DFT results

Formula	Space group	Functional	Result
Ni13In9	C2/m	DFT (r2SCAN)	volume 14.5 Å³/atom
hexagonal Ra2SrMoO6	P6_3mc, no. 186	DFT (r2SCAN)	net moment 0.00 μB/atom
tetragonal Na4Gd2O5	I4/mmm, no. 139	DFT (r2SCAN)	volume 18.8 Å³/atom
trigonal NaBaVO4	P3, no. 143	r2SCAN+U	calculated least direct gap 4.42 eV
MnHfF6	Pmn21	r2SCAN+U	energy of formation -3.66 eV/atom
elpasolite-type Rb2NaAlF6	-	DD-r2SCANH with spin-orbit coupling	calculated band gap 13.48 eV
monoclinic SrCrC3I4	C2/m, no. 12	r2SCAN+rVV10	density 4.48 g/cm³; energy above competing phases 57 meV/atom; cohesive energy 4.64 eV/atom; states at Fermi level 0.00 per eV per atom
orthorhombic TaRhB	Pnma, no. 62	DFT (r2SCAN)	density 13.35 g/cm³; energy above competing phases 112 meV/atom; cohesive energy 7.15 eV/atom; states at Fermi level 0.62 per eV per atom
cubic Cs2AgReCl6	Fm-3m, no. 225	DFT (r2SCAN)	net moment 0.00 μB/atom
YNiIr	Imma	DFT (r2SCAN)	net moment 0.00 μB/atom
orthorhombic TiTaFeB2	Cmmm, no. 65	DFT (r2SCAN)	volume 10.8 Å³/atom
tetragonal Sr2ZnN2	I4/mmm, no. 139	r2SCAN+rVV10	density 4.76 g/cm³; energy above competing phases -149 meV/atom; cohesive energy 3.80 eV/atom